First-principles data

PtTe in R$\bar{3}$m, (0001) in-plane biaxial strain of +2%, no out-of-plane cell relaxation by LDA -> density of states N(E) averaged over approximately E$_F$ ± 0.2 eV 0.498 states/eV per atom, average Fermi velocity 7.520 10⁵ m/s, E$_{strain}$ 12.31 meV/atom, average in-plane stress (tensile positive) 4.267 GPa
WP$_2$ in C2/m, +1% equibiaxial strain in (010) by PBEsol -> density of states N(E) averaged over approximately E$_F$ ± 0.2 eV 0.279 states/eV per atom, E$_{strain}$ 4.507 meV/atom, average in-plane stress (tensile positive) 4.901 GPa
ordered GaP$_{0.75}$As$_{0.25}$ in R$\bar{3}$m by RPBE -> density of states N(E) averaged over approximately E$_F$ ± 0.2 eV 0.483 states/eV per atom
NbReS$_2$Se$_2$ in P$\bar{6}$m2, uniaxial [1$\bar{1}$00] strain of +1% by SCAN -> density of states N(E) averaged over approximately E$_F$ ± 0.2 eV 0.655 states/eV per atom
BiCoS$_3$ in P4mm, uniaxial [001] strain of -2% by PBEsol -> density of states N(E) averaged over approximately E$_F$ ± 0.2 eV 0.828 states/eV per atom, axial stress under uniaxial loading (tensile positive) -0.259 GPa
MnFe$_3$Co$_4$ in Cm, +2.4% equibiaxial strain in (001) by PBEsol (remark: doubtful) -> density of states N(E) averaged over approximately E$_F$ ± 0.2 eV 0.982 states/eV per atom
Hf2ZrWC4 in C2/m, -1.5% biaxial strain in the (100) plane by LAK -> density of states N(E) averaged over approximately E$_F$ ± 0.2 eV 0.268 states/eV per atom
Ru7Rh3 in P3m1, +3% biaxial strain in the (10-10) plane by PBEsol -> density of states N(E) averaged over approximately E$_F$ ± 0.2 eV 1.034 states/eV per atom, E$_{strain}$ 44.80 meV/atom, average in-plane stress (tensile positive) 17.11 GPa
HfNbO4 in P-4m2 by r²SCAN -> density of states N(E) averaged over approximately E$_F$ ± 0.2 eV 0.653 states/eV per atom
Ni$_2$CuSn in Amm2 by PBEsol -> density of states N(E) averaged over approximately E$_F$ ± 0.2 eV 0.627 states/eV per atom
Pd2In3 in P-3m1 by PBEsol -> density of states N(E) averaged over approximately E$_F$ ± 0.2 eV 0.286 states/eV per atom, intraband plasma frequency ω$_p$ (isotropic average) 5.667 eV, in-plane Drude plasma frequency 6.062 eV, unscreened plasma frequency along c 4.778 eV, direction-averaged resistivity scaling figure of merit (ρ$_{0λ}$) 14.57 10⁻¹⁶ Ω m², resistivity–mean free path product in the basal plane 13.04 10⁻¹⁶ Ω m²
ZnIn in Pmma by BLYP (remark: doubtful: it relaxed to a cell whose proportions differ from the given one's by over 8%) -> density of states N(E) averaged over approximately E$_F$ ± 0.2 eV 0.402 states/eV per atom, average Fermi velocity 10.58 10⁵ m/s